Calculated properties

According to r2SCAN+rVV10, the etch step (*Ge)3GeBr + HF(g) → (*Ge)2GeBrF + *GeH (HF breaking the Ge-Ge back bond) on Ge(111), with one H on each top Ge atom (1.25 nm² cell) has a length of the Ge–F bond formed in the reaction, in the product geometry of 1.77 Å and a length of the Ge–H bond formed in the reaction, in the product geometry of 1.55 Å.